crystal	space group	case	functional	remark	result
magnesium aluminate spinel	-	substitutional sodium on the magnesium site, in the growth that favours it most, with chemical potentials relative to the elements of -2.44 eV for Na and -5.14 eV for Mg	r2SCAN with HSE06 band edges	not checked against measurements	ΔE_f(q = -1) with the Fermi energy at the VBM 4.20 eV; formation energy with the Fermi level at midgap 0.61 eV
wurtzite AlN	P63mc	Hf on Al's site, in the growth that favours it most, with chemical potentials relative to the elements of -2.24 eV for Hf and -1.66 eV for Al	r2SCAN with HSE06 band edges	not checked against measurements	ΔE_f(q = +1) with the Fermi energy at the VBM -1.64 eV; ΔE_f(q = -1) with the Fermi energy at the VBM 9.07 eV; ΔE_f(q = -2) with the Fermi energy at the VBM 14.73 eV; formation energy with the Fermi level at midgap 1.15 eV
cubic yttrium oxide	-	substitutional arsenic on the oxygen site, with the pure elements as reservoirs	hybrid DFT (HSE06)	an unsure finite-size correction; not checked against measurements	ΔE_f(q = +5) with the Fermi energy at the VBM -3.90 eV
corundum-type gallium oxide	-	substitutional tungsten on the gallium site, with chemical potentials relative to the elements of 0 eV for W and 0 eV for Ga	r2SCAN with HSE06 band edges	not checked against measurements	ΔE_f(q = +3) with the Fermi energy at the VBM -7.76 eV; ΔE_f(q = +2) with the Fermi energy at the VBM -4.89 eV; ΔE_f(q = +1) with the Fermi energy at the VBM -1.47 eV; ΔE_f(q = 0) with the Fermi energy at the VBM 2.73 eV; formation energy with the Fermi level at midgap -0.80 eV
zinc-blende AlP	F-43m	interstitial C, with the pure elements as reservoirs	hybrid DFT (HSE06)	a lower state may be missing; not checked against measurements	ΔE_f(q = -2) with the Fermi energy at the VBM 8.46 eV
carbon	Fd-3m, cubic	oxygen interstitial, in the growth that favours it most, with chemical potentials relative to the elements of -2.1 eV for O	r2SCAN with HSE06 band edges	a lower state may be missing; not checked against measurements	ΔE_f(q = 0) with the Fermi energy at the VBM 9.54 eV; formation energy with the Fermi level at midgap 9.54 eV
periclase (magnesium oxide)	-	substitutional aluminum on the magnesium site, in the growth that favours it most, with chemical potentials relative to the elements of 0 eV for Al and -0.34 eV for Mg	r2SCAN with HSE06 band edges + a hydrogenic model with r2SCAN's band mass	not checked against measurements	ΔE_f(q = 0) with the Fermi energy at the VBM 2.45 eV
zircon-type hafnium silicate	-	substitutional zirconium on the hafnium site, in the growth that favours it most, with chemical potentials relative to the elements of -9.29 eV for Zr and -9.45 eV for Hf	r2SCAN with HSE06 band edges	not checked against measurements	ΔE_f(q = 0) with the Fermi energy at the VBM 0.00 eV; ΔE_f(q = -1) with the Fermi energy at the VBM 6.51 eV; formation energy with the Fermi level at midgap 0.00 eV
α-SnO	P4/nmm	interstitial B, in the growth that favours it most, with chemical potentials relative to the elements of -2.13 eV for B	r2SCAN+rVV10 with HSE06 band edges	an unsure finite-size correction; a lower state may be missing; not checked against measurements	ΔE_f(q = +1) with the Fermi energy at the VBM 3.46 eV; formation energy with the Fermi level at midgap 3.60 eV
zinc-blende gallium antimonide	F-43m, cubic	substitutional tantalum on the gallium site, in the growth that favours it most, with chemical potentials relative to the elements of -0.41 eV for Ta and -0.32 eV for Ga	r2SCAN+rVV10 with HSE06 band edges	an unsure finite-size correction; not checked against measurements	ΔE_f(q = +1) with the Fermi energy at the VBM 2.82 eV; ΔE_f(q = 0) with the Fermi energy at the VBM 2.87 eV; ΔE_f(q = -1) with the Fermi energy at the VBM 3.95 eV; ΔE_f(q = -2) with the Fermi energy at the VBM 5.38 eV; ΔE_f(q = -4) with the Fermi energy at the VBM 7.00 eV; formation energy with the Fermi level at midgap 2.87 eV
wurtzite CdS	P63mc	Si on S's site, in the growth that favours it most, with chemical potentials relative to the elements of 0 eV for Si and -1.57 eV for S	r2SCAN+rVV10 with HSE06 band edges	not checked against measurements	ΔE_f(q = +3) with the Fermi energy at the VBM 0.35 eV; ΔE_f(q = +2) with the Fermi energy at the VBM 0.94 eV; ΔE_f(q = +1) with the Fermi energy at the VBM 1.94 eV; ΔE_f(q = 0) with the Fermi energy at the VBM 2.95 eV; ΔE_f(q = -1) with the Fermi energy at the VBM 4.46 eV; ΔE_f(q = -2) with the Fermi energy at the VBM 6.69 eV
zirconia	P42/nmc, tetragonal	boron interstitial, with chemical potentials relative to the elements of 0 eV for B	r2SCAN with HSE06 band edges	a lower state may be missing; not checked against measurements	ΔE_f(q = +3) with the Fermi energy at the VBM -9.87 eV; ΔE_f(q = +1) with the Fermi energy at the VBM 0.15 eV; ΔE_f(q = 0) with the Fermi energy at the VBM 4.97 eV; ΔE_f(q = -1) with the Fermi energy at the VBM 9.43 eV; formation energy with the Fermi level at midgap -1.31 eV